bare CoSi2(111), ending in a Si-Co-Si trilayer, surface Si atom (bonded to 3 Co and Si, and to Cl and W of the adsorbate; 0.1 Å above the adsorbate-free surface's top heavy atom) beside reacted WCl5 (split into Cl2W (on Co and Si), 2 × Cl (on Si) and Cl (on Co and Si)), coverage 0.91 per nm² | RPBE ΔSCF on r2SCAN+rVV10 geometries (remark: its lab check passed, but had no case like this; other products may be lower) | E$_B$(Si 2p3/2) (E$_F$ = 0, calibrated to one experimental line): 99.65 eV | silicon 2p3/2 core-electron binding energy shift (ΔCEBE) from the same level in the substrate: 0.16 eV